Computed values

## MnFe₁₁Ir₄ (Pm3̄m, cubic), biaxially strained by +1.6% in the (001) plane, cell otherwise fixed
PBEsol results
magnetization M: 2.18 μ_B/atom